First-principles data

compound & symmetry & theory & result \\
\hline
Hf6CN5 & C2/m & r2SCAN & second-order elastic constant C$_{44}$ 203 GPa; second-order elastic constant C$_{55}$ 201 GPa; second-order elastic constant C$_{66}$ 175 GPa; second-order elastic constant C$_{15}$ -35.9 GPa; second-order elastic constant C$_{25}$ 39.0 GPa; second-order elastic constant C$_{35}$ 0.9 GPa \\
CaMnTi(PO$_{4}$)$_{3}$ & Cc & r2SCAN+U & second-order elastic constant C$_{46}$ -3.6 GPa \\
CuTa$_{2}$O$_{6}$ & P$\bar{1}$ & r2SCAN & second-order elastic constant C$_{24}$ 21.1 GPa; second-order elastic constant C$_{25}$ 30.5 GPa; second-order elastic constant C$_{26}$ 11.3 GPa; second-order elastic constant C$_{34}$ 7.9 GPa; second-order elastic constant C$_{35}$ 46.3 GPa; second-order elastic constant C$_{36}$ 5.7 GPa \\
C$_{10}$H$_{13}$BiCl$_{2}$O$_{2}$ & P$\bar{1}$ & r2SCAN+rVV10 & second-order elastic constant C$_{44}$ 7.7 GPa; second-order elastic constant C$_{55}$ 4.9 GPa; second-order elastic constant C$_{66}$ 6.9 GPa; second-order elastic constant C$_{14}$ 0.4 GPa; second-order elastic constant C$_{15}$ 0.5 GPa; second-order elastic constant C$_{16}$ -0.3 GPa \\
Ba6PtAu2Zn & R3 & r2SCAN & second-order elastic constant C$_{15}$ -1.5 GPa \\
CaSnV2O8 & C2/m & r2SCAN & second-order elastic constant C$_{11}$ 87.8 GPa; second-order elastic constant C$_{12}$ 52.0 GPa; second-order elastic constant C$_{13}$ 30.9 GPa; second-order elastic constant C$_{22}$ 191 GPa; second-order elastic constant C$_{23}$ 59.4 GPa; second-order elastic constant C$_{33}$ 115 GPa \\
C6H6KNaO7 & P-1 & r2SCAN+rVV10 & second-order elastic constant C$_{11}$ 49.6 GPa; second-order elastic constant C$_{12}$ 24.8 GPa; second-order elastic constant C$_{13}$ 19.6 GPa; second-order elastic constant C$_{22}$ 48.4 GPa; second-order elastic constant C$_{23}$ 13.8 GPa; second-order elastic constant C$_{33}$ 46.9 GPa \\
Y$_{2}$AuZn$_{3}$Al$_{4}$ & P$\bar{4}$m2 & r2SCAN & second-order elastic constant C$_{11}$ 145 GPa; second-order elastic constant C$_{12}$ 46.1 GPa; second-order elastic constant C$_{13}$ 74.8 GPa; second-order elastic constant C$_{33}$ 140 GPa; second-order elastic constant C$_{44}$ 56.2 GPa; second-order elastic constant C$_{66}$ 51.0 GPa \\
Y4SiAsTe2 & P2/m & r2SCAN+rVV10 & second-order elastic constant C$_{46}$ 19.3 GPa \\
Y4RuPt & C2/c & r2SCAN & second-order elastic constant C$_{46}$ 1.9 GPa \\
KGa(SeO3)2 & Pnma & r2SCAN & second-order elastic constant C$_{11}$ 68.0 GPa; second-order elastic constant C$_{12}$ 30.8 GPa; second-order elastic constant C$_{13}$ 25.7 GPa; second-order elastic constant C$_{22}$ 186 GPa; second-order elastic constant C$_{23}$ 27.4 GPa; second-order elastic constant C$_{33}$ 45.9 GPa \\
CaIn$_{3}$Bi$_{4}$ & C2/m & r2SCAN+rVV10 & second-order elastic constant C$_{46}$ 1.3 GPa \\
MoTeS & R3m & r2SCAN+rVV10 & second-order elastic constant C$_{11}$ 175 GPa; second-order elastic constant C$_{12}$ 43.3 GPa; second-order elastic constant C$_{13}$ 16.5 GPa; second-order elastic constant C$_{33}$ 50.2 GPa; second-order elastic constant C$_{44}$ 16.0 GPa; second-order elastic constant C$_{14}$ 3.6 GPa \\
La$_{3}$Pt$_{8}$Ge$_{3}$ & C2/m & r2SCAN & second-order elastic constant C$_{46}$ 9.4 GPa \\
SrTaF$_{7}$ & P2$_{1}$/m & r2SCAN & second-order elastic constant C$_{46}$ -5.0 GPa \\
SrCoSn2 & Cmcm & r2SCAN & second-order elastic constant C$_{11}$ 119 GPa; second-order elastic constant C$_{12}$ 26.2 GPa; second-order elastic constant C$_{13}$ 53.2 GPa; second-order elastic constant C$_{22}$ 70.2 GPa; second-order elastic constant C$_{23}$ 23.8 GPa; second-order elastic constant C$_{33}$ 101 GPa \\